ZrO₂:(La,V) in the polar Pca2₁ phase, on 3.12% and 3.12% of cation sites respectively, stress-free, one quasi-random Zr30LaVO64 cell, uniform polarization reversal through the tetragonal structure
functional: LDA
remark: the same calculation in r2SCAN+rVV10 missed its lab check; real films switch at far lower fields
forward intrinsic coercive field (maximum-slope estimate from the switching path): 9.2 MV/cm
intrinsic coercive field from the maximum slope of the switching path, backward: 10.6 MV/cm

polar orthorhombic (Pca21) Hf0.75Zr0.25O2 with Sc on 6.25% of the cation sites and compensating vacancies on 1.56% of the O sites, stress-free, one quasi-random Hf23Zr7Sc2O63 cell, uniform polarization reversal through the tetragonal structure
functional: GGA-PBEsol
remark: the same calculation in r2SCAN+rVV10 missed its lab check; real films switch at far lower fields
forward intrinsic coercive field (maximum-slope estimate from the switching path): 12.8 MV/cm
intrinsic coercive field from the maximum slope of the switching path, backward: 12.6 MV/cm

zinc- and hafnium-codoped wurtzite AlN, with 8.33% and 8.33% of cation sites occupied, respectively, (0001) film at +2% biaxial strain, one quasi-random Al40Zn4Hf4N48 cell, uniform polarization reversal through the layered hexagonal structure
functional: r²SCAN
remark: the same calculation in r2SCAN+rVV10 missed its lab check; real films switch at far lower fields
forward intrinsic coercive field (maximum-slope estimate from the switching path): 23.5 MV/cm
intrinsic coercive field from the maximum slope of the switching path, backward: 23.7 MV/cm

Mg-substituted polar orthorhombic Hf₀.₅Zr₀.₅O₂ with Mg on 6.25% of cation sites and 3.12% of the O sites vacant to compensate it, (111) film at +2% biaxial strain, one quasi-random Hf15Zr15Mg2O62 cell, uniform polarization reversal through the tetragonal structure
functional: LDA
remark: the same calculation in r2SCAN+rVV10 missed its lab check; the tetragonal structure is distorted; real films switch at far lower fields
forward intrinsic coercive field (maximum-slope estimate from the switching path): 7.0 MV/cm
intrinsic coercive field from the maximum slope of the switching path, backward: 9.5 MV/cm

zinc- and zirconium-codoped wurtzite AlN, with 8.33% and 8.33% of cation sites occupied, respectively, (0001) film at -2% biaxial strain, one quasi-random Al40Zn4Zr4N48 cell, uniform polarization reversal through the layered hexagonal structure
functional: GGA-PBEsol
remark: the same calculation in r2SCAN+rVV10 missed its lab check; real films switch at far lower fields
forward intrinsic coercive field (maximum-slope estimate from the switching path): 37.6 MV/cm
intrinsic coercive field from the maximum slope of the switching path, backward: 37.7 MV/cm

polar orthorhombic (Pca21) HfO2 with Al on 6.25% of the cation sites and Nb on 6.25% of the cation sites, (001) film at 0% biaxial strain, one quasi-random Hf28Al2Nb2O64 cell, uniform polarization reversal with the polar and spacer layers swapping roles
functional: LDA
remark: the same calculation in r2SCAN+rVV10 missed its lab check; real films switch at far lower fields
forward intrinsic coercive field (maximum-slope estimate from the switching path): 25.2 MV/cm
intrinsic coercive field from the maximum slope of the switching path, backward: 23.2 MV/cm

polar orthorhombic (Pca21) ZrO₂ with La on 6.25% of the cation sites and Cl on 3.12% of the anion sites, stress-free, one quasi-random Zr30La2O62Cl2 cell, uniform polarization reversal through the tetragonal structure
functional: r2SCAN+rVV10
remark: this method missed its lab check; real films switch at far lower fields
forward intrinsic coercive field (maximum-slope estimate from the switching path): 12.6 MV/cm
intrinsic coercive field from the maximum slope of the switching path, backward: 11.9 MV/cm

polar orthorhombic (Pca21) Hf0.75Zr0.25O2 with Y on 12.5% of the cation sites and compensating vacancies on 3.12% of the O sites, stress-free, one quasi-random Hf21Zr7Y4O62 cell, uniform polarization reversal with oxygen crossing the cation planes, through Pbcm
functional: r²SCAN
remark: the same calculation in r2SCAN+rVV10 missed its lab check; real films switch at far lower fields
forward intrinsic coercive field (maximum-slope estimate from the switching path): 23.5 MV/cm
intrinsic coercive field from the maximum slope of the switching path, backward: 30.9 MV/cm

HfO₂:(Sc,P) in the polar Pca2₁ phase, on 3.12% and 3.12% of cation sites respectively, stress-free, one quasi-random Hf30ScPO64 cell, uniform polarization reversal with the polar and spacer layers swapping roles
functional: LDA
remark: the same calculation in r2SCAN+rVV10 missed its lab check; another path to the same state is lower; real films switch at far lower fields
forward intrinsic coercive field (maximum-slope estimate from the switching path): 18.2 MV/cm
intrinsic coercive field from the maximum slope of the switching path, backward: 17.3 MV/cm

zinc- and hafnium-codoped wurtzite AlN, with 16.7% and 16.7% of cation sites occupied, respectively, (0001) film at -2% biaxial strain, one quasi-random Al32Zn8Hf8N48 cell, uniform polarization reversal through the layered hexagonal structure
functional: LDA
remark: the same calculation in r2SCAN+rVV10 missed its lab check; real films switch at far lower fields
forward intrinsic coercive field (maximum-slope estimate from the switching path): 35.4 MV/cm
intrinsic coercive field from the maximum slope of the switching path, backward: 35.6 MV/cm

polar orthorhombic (Pca21) ZrO2 with Y on 6.25% of the cation sites and V on 6.25% of the cation sites, stress-free, one quasi-random Zr28Y2V2O64 cell, uniform polarization reversal through the tetragonal structure
functional: GGA-PBEsol
remark: the same calculation in r2SCAN+rVV10 missed its lab check; probably an upper bound; real films switch at far lower fields
forward intrinsic coercive field (maximum-slope estimate from the switching path): 9.7 MV/cm
intrinsic coercive field from the maximum slope of the switching path, backward: 10.2 MV/cm

wurtzite ZnO with Na on 8.33% of the cation sites and compensating vacancies on 4.17% of the O sites, stress-free, one quasi-random Zn44Na4O46 cell, uniform polarization reversal through the layered hexagonal structure
functional: r2SCAN+rVV10
remark: this method missed its lab check; real films switch at far lower fields
forward intrinsic coercive field (maximum-slope estimate from the switching path): 15.2 MV/cm
intrinsic coercive field from the maximum slope of the switching path, backward: 15.8 MV/cm

Ca-substituted polar orthorhombic HfO₂ with Ca on 6.25% of cation sites and 3.12% of the O sites vacant to compensate it, (111) film at 0% biaxial strain, one quasi-random Hf30Ca2O62 cell, uniform polarization reversal with oxygen crossing the cation planes, through Pbcm
functional: r²SCAN
remark: the same calculation in r2SCAN+rVV10 missed its lab check; real films switch at far lower fields
forward intrinsic coercive field (maximum-slope estimate from the switching path): 20.6 MV/cm
intrinsic coercive field from the maximum slope of the switching path, backward: 19.8 MV/cm

HfO₂:(Sc,V) in the polar Pca2₁ phase, on 3.12% and 3.12% of cation sites respectively, stress-free, one quasi-random Hf30ScVO64 cell, uniform polarization reversal through the tetragonal structure
functional: GGA-PBEsol
remark: the same calculation in r2SCAN+rVV10 missed its lab check; real films switch at far lower fields
forward intrinsic coercive field (maximum-slope estimate from the switching path): 16.2 MV/cm
intrinsic coercive field from the maximum slope of the switching path, backward: 15.2 MV/cm

ZrO₂:(Sc,V) in the polar Pca2₁ phase, on 3.12% and 3.12% of cation sites respectively, stress-free, one quasi-random Zr30ScVO64 cell, uniform polarization reversal with oxygen crossing the cation planes, through Pbcm
functional: r²SCAN
remark: the same calculation in r2SCAN+rVV10 missed its lab check; real films switch at far lower fields
forward intrinsic coercive field (maximum-slope estimate from the switching path): 12.8 MV/cm
intrinsic coercive field from the maximum slope of the switching path, backward: 12.9 MV/cm

lanthanum- and gadolinium-doped Pca2_1 Hf₀.₅Zr₀.₅O₂ with the two dopants on 3.12% and 3.12% of the cation sites respectively and 1.56% of the O sites vacant for charge compensation, stress-free, one quasi-random Hf15Zr15LaGdO63 cell, uniform polarization reversal with the polar and spacer layers swapping roles
functional: GGA-PBEsol
remark: the same calculation in r2SCAN+rVV10 missed its lab check; real films switch at far lower fields
forward intrinsic coercive field (maximum-slope estimate from the switching path): 9.9 MV/cm
intrinsic coercive field from the maximum slope of the switching path, backward: 9.6 MV/cm